DFT results

formula & case & method & remark & quadrupole coupling C_Q of ²H [MHz] & field-gradient asymmetry η \\
\hline
underdense amorphous InGaZnO4 of density 5.53 g/cm³ & H atom (of a hydroxyl; nearest O at 0.970 and 2.24 Å; its O has In at 2.19 Å (which has 5 O), In at 2.30 Å (6 O)) at interstitial H (charge -1; as a hydroxyl; nearest metals In at 2.5 Å, In at 2.7 Å, Ga at 2.9 Å, In at 3.0 Å and Ga at 3.0 Å) & HSE06 on r2SCAN geometries & such values missed their lab check, which had only other elements; a learned potential made the glass; it may ionize in a larger cell; metals trap two of the electrons, and in HSE06 such forms are almost never as stable as charge +1 & 0.293 & 0.07 \\
a-In–Ga–Zn–O with cation ratio In:Ga:Zn = 2:1:1 & H atom (of a hydroxyl; nearest O at 0.980 and 1.88 Å; its O has Ga at 2.06 Å (which has 5 O), In at 2.12 Å (5 O), Zn at 2.21 Å (4 O)) at interstitial H (charge -1; as a hydroxyl; nearest metals In at 2.5 Å, Zn at 2.6 Å, Ga at 2.6 Å, In at 2.6 Å and In at 3.0 Å) & r²SCAN & such values missed their lab check, which had only other elements; a learned potential made the glass; it may ionize in a larger cell; metals trap two of the electrons, and in HSE06 such forms are almost never as stable as charge +1; includes a lasting rearrangement of the glass & 0.250 & 0.01 \\